First-principles data

According to rev-vdW-DF2, an ordered monolayer of the amine C4H11N (R-NH2 → RNH2*, R = butyl) on bare Cu(100) (remark: not checked against measurements; a small difference, which magnifies errors; at one density or more, not every molecule is bonded to the surface) has a reaction energy per additional molecule as coverage goes from 3.94 to 4.51 nm⁻² (negative if favourable) of -0.7 eV and a reaction energy per additional molecule as coverage goes from 4.51 to 5.26 nm⁻² (negative if favourable) of -0.2 eV.
At the BEEF-vdW on rev-vdW-DF2 geometries level, an ordered monolayer of the sulfonic acid C8H18O3S (R-SO3H → RSO3* + ½ H2, R = octyl) on bare W(110) substrate (remark: not checked against measurements; a small difference, which magnifies errors) shows a reaction energy per additional molecule as coverage goes from 3.54 to 4.04 nm⁻² (negative if favourable) of -2.7 eV and a reaction energy per additional molecule as coverage goes from 4.04 to 4.72 nm⁻² (negative if favourable) of -2.4 eV.
According to ωB97M-V//r2SCAN+rVV10, an inhibitor layer of (tert-butyl)(dimethylamino)dimethylsilane (bound by SiMe2(tBu)(NMe2) + H* → SiC6H15* + C2H7N) on amorphous Al2O3 surface with an OH density of 7.2 nm⁻² (simulation cell cross-section 1.11 nm²) (remark: r2SCAN+rVV10 missed its lab check on layers' densities and losses; one patch of a glass that a learned potential made; the slab has a lower form; this layer may not form) has a differential adsorption reaction energy per molecule, 0 → 0.9 molecules/nm² (negative = exothermic) of -1.33 eV, a differential adsorption reaction energy per molecule, 0.9 → 1.8 molecules/nm² (negative = exothermic) of -1.28 eV and a differential adsorption reaction energy per molecule, 1.8 → 2.7 molecules/nm² (negative = exothermic) of -0.23 eV.
At the HSE06-D3(BJ)//r2SCAN+rVV10 level, an inhibitor layer of butyltrihydroxysilane (bound by Si(nBu)(OH)3 → SiC4H11O3* + H*, opening a bond of the surface) on methylated amorphous SiO2 with 2.8 Si-CH3/nm² and 1.4 OH/nm² (model of SiOCH) (simulation cell cross-section 1.45 nm²) (remark: r2SCAN+rVV10 missed its lab check on layers' densities and losses; one patch of a glass that a learned potential made; the slab may have a lower form) shows a differential adsorption reaction energy per molecule, 0 → 0.7 molecules/nm² (negative = exothermic) of -1.67 eV, a differential adsorption reaction energy per molecule, 0.7 → 1.4 molecules/nm² (negative = exothermic) of -1.90 eV, a differential adsorption reaction energy per molecule, 1.4 → 2.1 molecules/nm² (negative = exothermic) of -1.71 eV and a differential adsorption reaction energy per molecule, 2.1 → 2.8 molecules/nm² (negative = exothermic) of -1.50 eV.
At the ωB97M-V//r2SCAN+rVV10 level, an inhibitor layer of ethanol (bound by EtOH → C2H5O* + H*, opening a bond of the surface) on amorphous Si3N4 surface with 4.3 NH2 nm⁻² and 4.3 NH nm⁻² (simulation cell cross-section 1.16 nm²) (remark: r2SCAN+rVV10 missed its lab check on layers' densities and losses; one patch of a glass that a learned potential made; sensitive to the site; the slab has a lower form; this layer may not form) shows a differential adsorption reaction energy per molecule, 0 → 0.9 molecules/nm² (negative = exothermic) of -1.98 eV.
According to rev-vdW-DF2//r2SCAN+rVV10, an inhibitor layer of aniline (bound by aniline → aniline*) on clean iridium (111) surface (simulation cell cross-section 1.59 nm²) (remark: r2SCAN+rVV10 missed its lab check on layers' densities and losses) has a differential adsorption reaction energy per molecule, 0 → 0.6 molecules/nm² (negative = exothermic) of -2.49 eV.
According to r2SCAN+rVV10, an inhibitor layer of butanethiol (bound by BuSH → C4H9S* + H*) on clean amorphous HfO2 (simulation cell cross-section 1.19 nm²) (remark: this method missed its lab check on layers' densities and losses; one more molecule would fit; one patch of a glass that a learned potential made) has a differential adsorption reaction energy per molecule, 0 → 0.8 molecules/nm² (negative = exothermic) of -2.28 eV and a differential adsorption reaction energy per molecule, 0.8 → 1.7 molecules/nm² (negative = exothermic) of -1.77 eV.
According to rev-vdW-DF2//r2SCAN+rVV10, an inhibitor layer of acetic acid (bound by AcOH → C2H3O2* + ½ H2) on clean ruthenium (0001) surface (simulation cell cross-section 1.57 nm²) (remark: r2SCAN+rVV10 missed its lab check on layers' densities and losses; its electronic state is in doubt) has a differential adsorption reaction energy per molecule, 7.6 → 8.3 molecules/nm² (negative = exothermic) of 0.67 eV.